{"formula": "Li3Ti4O8", "sg": "R-3m", "xc": "r2SCAN", "total magnetic moment per atom [μB/atom]": 0.00}
{"formula": "Ga2Mg4Ca", "sg": "P42/mnm", "xc": "r2SCAN", "total magnetic moment per atom [μB/atom]": 0.00}
{"formula": "Rh2O3(II)-type diiron trioxide", "xc": "r2SCAN+U", "total magnetic moment per atom [μB/atom]": 0.00, "expt.": "Fe2O3 (maghemite): saturation moment per atom 0.472 μB (powder)"}
{"formula": "PtAgPS2", "sg": "P21/c", "xc": "HSE06+D3", "total magnetic moment per atom [μB/atom]": 0.00}
{"formula": "Al8BiP7", "sg": "F-43m", "xc": "r2SCAN", "total magnetic moment per atom [μB/atom]": 0.00}
{"formula": "Mg2BaSb2", "sg": "P-3m1", "xc": "HSE06", "total magnetic moment per atom [μB/atom]": 0.00}
{"formula": "PaPd12In3", "sg": "P4/mmm", "xc": "r2SCAN", "total magnetic moment per atom [μB/atom]": 0.00}
{"formula": "AlCdAgTe3", "sg": "Cm", "xc": "r2SCANh", "total magnetic moment per atom [μB/atom]": 0.00}
{"formula": "TmCo3Be2", "sg": "P6/mmm", "xc": "r2SCAN", "remark": "4f moments left out", "total magnetic moment per atom [μB/atom]": 0.59}
{"formula": "Pt7YGe2", "sg": "I4/mmm", "xc": "r2SCAN", "total magnetic moment per atom [μB/atom]": 0.00}
{"formula": "AlBi3S6", "sg": "Cmc21", "xc": "r2SCAN+rVV10", "total magnetic moment per atom [μB/atom]": 0.00}
{"formula": "CuGeAsSe", "sg": "Pmn21", "xc": "HSE06", "total magnetic moment per atom [μB/atom]": 0.00}